Calculated properties

A substitutional magnesium impurity at the zirconium site in m-zirconium dioxide (minimum-energy configuration at every charge state) was studied in DD-r2SCAN (remark: not checked against measurements), where its lowest principal value of the elastic dipole (positive if it expands the crystal) (charge 0) equals -6.9 eV, its middle principal value of the elastic dipole (positive if it expands the crystal) (charge 0) equals -1.0 eV and its highest principal value of the elastic dipole (positive if it expands the crystal) (charge 0) equals 5.2 eV.
Within DD-r2SCAN, interstitial molybdenum in monoclinic hafnia in P21/c, no. 14 (minimum-energy configuration at every charge state) (remark: the spin is unsure; not checked against measurements) is found to have a lowest principal value of the elastic dipole (positive if it expands the crystal) (charge 0) of 12.6 eV, a middle principal value of the elastic dipole (positive if it expands the crystal) (charge 0) of 17.8 eV and a highest principal value of the elastic dipole (positive if it expands the crystal) (charge 0) of 27.4 eV.
A substitutional sulfur impurity at the nitrogen site in β-silicon nitride in P63/m, no. 176 (minimum-energy configuration at every charge state) was studied in DD-r2SCAN (remark: not checked against measurements), where its lowest principal value of the elastic dipole (positive if it expands the crystal) (charge +1, Fermi level at the valence band top) equals 10.3 eV, its middle principal value of the elastic dipole (positive if it expands the crystal) (charge +1, Fermi level at the valence band top) equals 23.4 eV and its highest principal value of the elastic dipole (positive if it expands the crystal) (charge +1, Fermi level at the valence band top) equals 23.4 eV.
A vacancy of C next to a vacancy of C in 3C-SiC in F-43m (in its lowest form at each charge) was studied in DFT (r2SCAN) (remark: not checked against measurements), where its lowest principal value of the elastic dipole (positive if it expands the crystal) (charge +1, Fermi level at the valence band top) equals -24.6 eV, its middle principal value of the elastic dipole (positive if it expands the crystal) (charge +1, Fermi level at the valence band top) equals -1.4 eV and its highest principal value of the elastic dipole (positive if it expands the crystal) (charge +1, Fermi level at the valence band top) equals 15.0 eV.